| formula | symmetry | case | method | remark | result |
|---|---|---|---|---|---|
| gas-phase reaction PHF2⁻ → PHF + F⁻ | - | - | ωB97M-V//ωB97X-D3(BJ) | not checked against measurements; the ion is at best metastable | D(0 K) 1.90 eV |
| the reaction SiOC(CH3)(CHC(CH3)(O))* → acac* + Si* on Si-terminated CoSi2(111) | - | acac: acetylacetonate | harmonic transition-state theory on RPBE//rev-vdW-DF2 | - | log10 k_fwd (s⁻¹) at 200 °C 3.6; log10 k_fwd (s⁻¹) at 300 °C 5.3; log10 k_fwd (s⁻¹) at 400 °C 6.6; common logarithm of the rate constant of the back reaction in s⁻¹ per site, at 300 °C and unit coverages 7.8 |
| Mn at the fcc Cu Σ19(331)[1-10] symmetric tilt grain boundary | - | one solute per 1.11 nm² of boundary area | DFT (PBEsol) | only its sign in r2SCAN was checked against measurements | Δ(2γ_int) per solute atom in the Rice-Wang model, solute at its most stable site on either fracture surface (negative = embrittling) 0.20 eV |
| gaseous TaClBr3 | - | name: tribromochlorotantalum | binary-encounter-Bethe (BEB) theory on Hartree-Fock orbitals with an ωB97M-V threshold | not checked against measurements; Hartree-Fock's electronic state may differ from DFT's | σ_ion (total, electron impact, 50 eV) 17.6 Å²; σ_ion (total, electron impact, 70 eV) 18.1 Å²; σ_ion (total, electron impact, 100 eV) 17.2 Å²; σ_ion (total, electron impact, 200 eV) 13.1 Å²; σ_ion (total, electron impact, 500 eV) 7.48 Å²; σ_ion (total, electron impact, 1000 eV) 4.48 Å² |
| RuAl | Pm-3m | free-standing 1.04 nm thick (100) film, 7 atomic layers, both faces Al-terminated, with 5.6 O atoms/nm² adsorbed in an ordered layer on the top face, 300 K, current along [010] | PBEsol on rescaled r2SCAN geometries | not checked against measurements | ballistic Landauer conductance per unit width at μ − EF = -0.2 eV 10.8 G₀/nm; ballistic Landauer conductance per unit width at μ − EF = -0.1 eV 9.68 G₀/nm; ballistic Landauer conductance per unit width at μ − EF = +0.1 eV 8.39 G₀/nm; ballistic Landauer conductance per unit width at μ − EF = +0.2 eV 7.57 G₀/nm |
| reaction Ni(iPr-amd)2* → Ni(CH3CH(CH2)NC(CH3)NCH(CH3)CH3)(iPr-amd)* + H* on Al/Ni-terminated NiAl(110) precovered with 2.4 CH3 per nm² | - | 1.64 nm² cell, iPr-amd: N,N'-diisopropylacetamidinate | harmonic transition-state theory on optB88-vdW//rev-vdW-DF2 | the same calculation in rev-vdW-DF2 missed its lab check on clean surfaces' barriers; any barrier to entering the layer is left out; may be too fast, as any rise to the separated fragments isn't counted | log10(reaction probability per collision from the gas) at 300 °C, site blocking by the layer ignored -2.6 |
| As dangling bond (back-bonds to one As, one Ga and one In) near Al2O3 on In0.5Ga0.5As(001) with an As-terminated surface | - | 1.3 Å into the In0.5Ga0.5As from interface 1, the upper As-terminated (001) face of In0.5Ga0.5As against Al2O3, total charge 0, reaction: As-H → bare As + H in a nearby bond | DFT (r2SCAN) | one path at one site in one model; the bonds that change differ from those named; not checked against measurements | energy of the final state relative to the initial state 0.43 eV |
| Mo_2 cluster on 1L-MoS2 | - | before reaction with the surface | DFT (PBEsol) | the same calculation in r2SCAN+rVV10 missed its lab check; rests on an intact structure that is metastable against reacting with the surface | energy of the heaped or upright form less the flat-lying form 0.40 eV |
| amorphous Si3N4, surface groups: 4.3 NH2/nm² + 4.3 NH/nm² | - | (1-ethyl-1,4-cyclohexadiene)(ethylbenzene)ruthenium adsorbed on a full inhibitor layer of acetic acid (bound by AcOH + NH2* → C2H3O2* + NH3; 4.3 per nm²), less one molecule per cell,, A = 1.16 nm² per cell | optB88-vdW//r2SCAN+rVV10 | not checked against measurements; crowded by its periodic images; one patch of a glass that a learned potential made; the slab has a lower form | adsorption energy of the intact molecule, negative when bound -1.29 eV |
| lutetium-doped HfO2 in the polar Pca2_1 phase, Lu on 6.25% of cation sites with compensating V_O on 1.56% of O sites | - | zero external stress, random alloy modelled by one Hf30Lu2O63 SQS | HSE06 on r2SCAN+rVV10 geometries | not checked against measurements | theoretical energy gap (counting any defect levels) 5.0 eV |
| aluminum-doped HfO2 in the polar Pca2_1 phase, Al on 6.25% of cation sites with compensating V_O on 1.56% of O sites | - | coherent with the (001) plane of the polar phase at -3% biaxial strain, in its own most stable orientation, one SQS supercell (Hf30Al2O63) | HSE06 on r2SCAN+rVV10 geometries | not checked against measurements | theoretical energy gap (counting any defect levels) 5.4 eV |
| SiC | P6_3mc | recoiling Si atom, 4H, one of the symmetry-inequivalent sites, CN = 4 (C), 192-atom box, 0 K, E_PKA = 22.6 eV, directed toward a NN ~3° off the bond line, 3° to the closest NN direction, 109° to c, impact parameter b = 0.1 Å for C at 1.9 Å downrange, single run | r2SCAN molecular dynamics | - | time at which the potential energy reaches its maximum 47.5 fs; PKA displacement at the potential energy maximum 0.80 angstrom; minimum C–C distance reached in the cell 1.25 angstrom; minimum C–Si pair separation r_min attained in the simulation box 1.31 angstrom; minimum Si–Si distance reached in the cell 2.19 angstrom |